First-principles data

- xenotime-type LuAsO$_4$, (100) surface plane: r2SCAN meta-GGA ionization energy 7.87 eV
- LiKSe$_2$O$_7$ in P-1, No. 2: r2SCAN meta-GGA depth of the self-trapped hole's level 2.42 eV, hole self-trapping energy 0.967 eV
- Tl$_2$Zr$_4$S in C2/m, No. 12, (31-1) surface plane: the study of adsorption in HSE06+D4 (starting from r2SCAN's structures) adsorption energy of H by HSE06+D4 -1.30 eV
- V$_2$Te$_2$O$_9$ in Fdd2, No. 43: r2SCAN+rVV10 density 4.97 g/cm³, energy above competing phases -6 meV/atom, cohesive energy 4.99 eV/atom
- CuBiLa$_2$S$_5$ in Pnma, No. 62: r2SCAN meta-GGA net moment 0.00 μB/atom
- CaSeO3 in P21/c: r2SCAN meta-GGA depth of the self-trapped hole's level 1.70 eV, hole self-trapping energy 0.63 eV, depth of the level of a hole self-trapped on O 0.00 eV
- NiMg$_8$Cu$_{15}$O$_{32}$ in C2/m, No. 12: r2SCAN+U energy of formation -1.23 eV/atom
- Ti$_2$Sc$_2$O$_7$ in Fd-3m, No. 227, (331) surface plane: r2SCAN meta-GGA (remark: perhaps lowered by a distortion) surface energy 1.00 J/m2
- 2H-WSe$_2$: G₀W₀@r2SCAN (with r2SCAN's spin-orbit coupling added) theoretical least direct gap by G0W0 with spin-orbit coupling 1.71 eV, theoretical excess of the least direct gap over the band gap by G0W0 with spin-orbit coupling 0.32 eV
- zincblende BiGa, (110) surface plane: r2SCAN meta-GGA (remark: on (110), next to Bi and Ga) barrier to splitting gaseous H2 in r2SCAN 1.132 eV, energy of H2's fragments side by side in r2SCAN 0.44 eV, transition-state energy for splitting H2 in r2SCAN 1.13 eV
- pseudobrookite TiFe$_2$O$_5$: r2SCAN+U+rVV10 shear modulus 73 GPa, Young's modulus 193 GPa
- Ti2TaSi2 in P4/mbm, (211) surface: r2SCAN meta-GGA work function 4.18 eV
- GaCdSm in P-62m, No. 189, (10-10) surface plane: r2SCAN meta-GGA surface energy 1.33 J/m2
- NiFe$_3$Mo$_6$N$_2$ in P2$_1$, No. 4: r2SCAN meta-GGA bulk modulus 263 GPa
- Sb$_3$AsS$_6$ in Pmc2$_1$, No. 26: r2SCAN meta-GGA energy of formation -0.25 eV/atom
- TcSb$_2$ in Pnnm, No. 58, (110) surface plane: r2SCAN meta-GGA surface energy 0.79 J/m2